Simulation summary

[DD-PBE0 on HSE06 geometries] wurtzite aluminium nitride (No. 186), lithium on the aluminum site neighboring germanium on the aluminum site (Li_Al–Ge_Al), charge 0, spin 1/2, about Cs symmetry, nucleus: Al with 4 N at 1.87 to 1.91 Å, 1.89 Å from the atom with the most spin, mean of 2 alike (remark: the isotropic part lacks core polarization): a_iso(²⁷Al) = -26.8 MHz, axial part b of the aluminum-27 hyperfine interaction (A∥ = A_iso + 2b) = 1.00 MHz
[r2SCAN on HSE06 geometries] α-Al2O3 (R-3c), Ga on Al's site next to La on Al's site, charge +1, spin 1/2, about C1 symmetry, nucleus: Al with 6 O at 1.83 to 1.95 Å, 1.92 Å from the atom with the most spin (remark: the isotropic part lacks core polarization): a_iso(²⁷Al) = -12.0 MHz, axial part b of the aluminum-27 hyperfine interaction (A∥ = A_iso + 2b) = 1.71 MHz